{"formula": "In-Au-Sn compound In2Au2Sn3", "sg": "I4/mmm", "xc": "DFT-PBEsol", "density of states within about 0.2 eV of the Fermi level [states/eV per atom]": 0.405}
{"formula": "C2Si3", "sg": "Imma", "case": "under an applied pressure of 1.5 GPa", "xc": "OFR2", "remark": "doubtful", "density of states within about 0.2 eV of the Fermi level [states/eV per atom]": 0.184}